Simulation summary

At the DD-RSH-CAM level, an interstitial Si atom (Si$_{\mathrm{i}}$) in CuAu-ordered AlGaAs$_2$ (atomically ordered alloy) shows a nearest-neighbor Si-Ga distance (charge state +2) of 2.65 Å and a nearest-neighbor Si-As distance (charge state 0) of 2.38 Å.